Calculated properties

| crystal | space group | case | theory | result |
|---|---|---|---|---|
| CrMoO4 | R3m, No. 160 | 1/1 superlattice | MS0 | density of states within about 0.4 eV of the Fermi level 0.127 states/eV per atom |
| Ti3V3MoFe | R-3 | 2 + 2 superlattice | HSE06 hybrid DFT | formation energy 0.2 eV per atom |